Calculated properties

* (101)-oriented α-cristobalite SiO$_2$ with surface fluorine at an areal density of 4.9 × 10¹⁴ cm⁻², recoil ejection of F from the surface, outermost F atom with 1 F-Si bond to the surface, recoil along the outward surface normal, 1.63 nm² cell, 0 K: DFT-r2SCAN length of its F-Si bond to the surface (before the kick) 1.57 Å, Bader charge of the kicked F (before the kick) -0.83 e, mean Bader charge of the Si bonded to it (before the kick) 3.24 e
* Si$_{0.5}$Ge$_{0.5}$(100)(2×1) with one H at each end of every dimer, after taking up 0.8 × 10¹⁴ HF/cm², recoil ejection of F from the surface, fluorine at a depth of 0.76 Å from the slab's highest atom, attached through 1 F–Si bond, recoiling perpendicularly outward, 0 K, 1.22 nm² cell: DFT-r2SCAN length of its F-Si bond to the surface (before the kick) 1.63 Å, Bader charge of the kicked F (before the kick) -0.87 e